{"formula": "aragonite-type neodymium borate", "case": "(010) facet, against: SiC", "xc": "r2SCAN", "remark": "about 1.6 eV more on a face of like energy; 4f levels left out", "electron barrier height from cubic SiC without a hybrid functional [eV]": 2.43}